Simulation summary

According to PBEsol on r2SCAN+rVV10 geometries, the perovskite polymorph of CdHfO3 (stress-free, space group R3c, pseudocubic axes a ≤ b ≤ c) (remark: this method missed its lab check) has an optical relative permittivity parallel to a of 5.04, an ε∞ along b of 5.04 and an electronic (ion-clamped) permittivity along c of 5.04. According to DFT (r2SCAN), Sc- and Ta-codoped o-ZrO2 (Pca2₁), Sc at 3.12% and Ta at 3.12% of the cation sublattice (stress-free, one quasi-random Zr30ScTaO64 cell, single domain, axis 1 the long one and 3 along the polarization as counted from fluorite) (remark: not checked against measurements) has a second-order elastic constant C44 of 86 GPa, a second-order elastic constant C55 of 83 GPa and a second-order elastic constant C66 of 121 GPa. At the DFT (r2SCAN) level, a Ga atom (bonded to 4 O; 2.94 Å from the defect) at an O vacancy (charge 0; the missing O was bonded to 2 In and 1 Ga; nearest metals In at 1.5 Å, In at 1.6 Å, Ga at 2.9 Å, Ga at 3.1 Å and In at 3.4 Å) in amorphous oxide with a metal composition of In:Ga:Zn = 3:1:2 (remark: not checked against measurements; a learned potential made the glass; it may ionize in a larger cell; includes a lasting rearrangement of the glass; with the core hole its sign may differ) shows an initial-state Ga 1s binding energy relative to the average for gallium in the defect-free film of -0.17 eV and an initial-state Ga 1s core-level binding energy shift relative to the same atom in the defect-free structure of -0.19 eV. At the B2GP-PLYP-D3(BJ)//ωB97X-D3(BJ) level, the gas-phase dissociative ionization e⁻ + Si(OtBu)2 → Si(OtBu) + OtBu⁺ (rearranged) + 2 e⁻ (remark: not checked against measurements) shows a 0 K thermochemical limit for the reaction of 10.64 eV. At the r2SCAN-D4/SMD//B3LYP-D4 with no outer waters level, the aqueous conversion of [TiO(H2O)5]²⁺ (octahedral, singlet) to [TiO(H2O)6]²⁺ (pentagonal bipyramidal, singlet) (balanced by liquid water) (remark: not checked against measurements) shows a ΔG⦵ at 25 °C of 27.1 kJ mol⁻¹. According to scalar-relativistic ωB97M-V, a single gas-phase pair of neutral In and Ir atoms (lowest electronic state found, relative to the separate atoms) (remark: not checked against measurements) has a V(r = 0.4 Å) of 8292.5 eV, a V(r = 0.45 Å) of 5752.1 eV, a V(r = 0.5 Å) of 4118.0 eV, a V(r = 0.6 Å) of 2262.0 eV, a V(r = 0.7 Å) of 1296.5 eV and a V(r = 0.8 Å) of 760.7 eV. According to r2SCAN+rVV10//rev-vdW-DF2, the reaction Ru(Me-amd)2(CO)2* + O* → Ru(CH3NC(CH3)NCH2)(Me-amd)(CO)2* + OH* on Ru(10-11) (Me-amd: N,N'-dimethylacetamidinate) (remark: this method puts whole depositions too far uphill) has a reaction energy at infinite separation of the adsorbed species of -0.10 eV. According to DFT (r2SCAN), interstitial H in amorphous In-Ga-Zn oxide (In:Ga:Zn = 4:2:3) (168-atom sample no. 5, Fermi level at the conduction band minimum, against ½H2) (remark: a learned potential made the glass; the activation energy is too high, to judge by measurements) has a sum of the lowest formation energy and the long-range migration barrier, charge +1 of 0.03 eV. At the PBEsol ΔSCF on HSE06 geometries level, a Si atom (bonded to 4 O at 1.58 to 1.67 Å; 1.5 Å from the defect's centre; 0.4 Å into the amorphous SiO2 from the interface) at an O vacancy (charge +2; 0.3 Å into the orthorhombic Hf0.5Zr0.5O2 from the interface) in a stack of orthorhombic Hf0.5Zr0.5O2(100) on amorphous SiO2 (remark: atoms' shifts narrowly missed their lab check; one small model of the interface; the alloy is an ordered stand-in; includes a wider rearrangement of the stack; atoms move off their sites; the defect has rebonded away from its first site; the frozen core made Si's shifts 12% too large in test molecules) shows a Si 2p chemical shift from the average binding energy in the bulk-like region of the amorphous SiO2 in the absence of the defect of -0.04 eV, an initial-state contribution to the Si 2p core-level shift relative to the mean line position inside defect-free amorphous SiO2 of 0.51 eV and a final-state contribution to the Si 2p core-level shift relative to the mean line inside defect-free amorphous SiO2 of -0.55 eV. At the transition-state theory on HSE06-D3(BJ)//r2SCAN+rVV10 level, the reaction Mo(CO)6 → Mo(CO)5* + CO at a full inhibitor layer of 2,2,6,6-tetramethyl-3,5-heptanedione (enol) (bound by Hthd + NH2* → C11H19O2* + NH3; 1.7 per nm²) on amorphous Si3N4 surface with 4.3 NH2 nm⁻² and 4.3 NH nm⁻² (1.16 nm² cell, gas at 10 Pa) (remark: not checked against measurements; from a constrained structure, not a true saddle; its edge-sharing tetrahedra may be unusually reactive; one patch of a glass that a learned potential made; the slab has a lower form; with estimated vibrations) shows a log10 of the forward rate constant from the adsorbed state (s⁻¹) at 250 °C of -43.8. At the ωB97M-V//PBE0-D3(BJ) level, the gas-phase reaction TiBr4 + H2S → TiBr3(SH) + HBr (remark: not checked against measurements; the barrier from the reactants' complex may be much higher) shows an enthalpy of activation at 298 K (one step, relative to separated reactants) of 93.4 kJ mol⁻¹, a one-step free-energy barrier at T = 298 K and p = 1 bar, measured from the isolated reactants of 132 kJ mol⁻¹, a one-step free-energy barrier at T = 500 K and p = 1 bar, measured from the isolated reactants of 159 kJ mol⁻¹ and a one-step free-energy barrier at T = 700 K and p = 1 bar, measured from the isolated reactants of 186 kJ mol⁻¹. At the r2SCAN+rVV10//rev-vdW-DF2 level, the elementary step Si2H6_ad → 2 SiH3_ad on Rh(111) with a Cl precoverage of 4.0 × 10¹⁴ atoms/cm² (1.01 nm² cell) (remark: not checked against measurements; it may split as it lands; an adsorbed state may be short-lived; the slab's lower magnetic state isn't used) shows a reaction energy at infinite separation of the adsorbed species of -3.94 eV. At the DFT (PBEsol) level, ruthenium-site silver in B2 RuAl (No. 221) (remark: not checked against measurements) shows a triply degenerate eigenvalue of the elastic dipole tensor (> 0 for dilatation of the crystal) of 4.6 eV. According to r2SCAN+rVV10, BuNH2 adsorbed on α-cristobalite SiO2(101) with 4.9 single silanols per nm² (coverage 0.61 per nm², intact) has a deformation energy of the substrate of 0.45 eV, an adsorbate distortion energy of 0.02 eV, an adsorbate-surface interaction energy E_int at the adsorbed geometry of -1.52 eV and a nonlocal dispersion component of E_ads of -0.29 eV. At the a mean-field microkinetic model on r2SCAN+rVV10//rev-vdW-DF2 (worse than guessing on published processes) level, thermal ALD of Mo on Mo(321) from Mo(N(CH3)2)4, then O2 (doses: 10 Pa for 2 s then 100 Pa for 10 s, with 5 s purges) (remark: this model missed its lab check; every site acts as a step edge in the model; the model has no sink for the precursor's carbon, so any that stays limits growth; saturation is unsure, as dense layers rebuild the surface; self-limited growth) shows a net Mo growth per cycle at 400 °C of 1.5 atoms/nm². At the RPBE at r2SCAN's lattice level, hydrogen in an interstitial position in zinc-blende ZnSe (No. 216) (charge +1, C3v symmetry, local vibrational mode: the 2nd highest of 2, a bend or wag of H across its bond to Se, 2-fold degenerate) shows a harmonic mode frequency ω (64-site supercell, Brillouin zone sampled at one point) of 412 cm-1.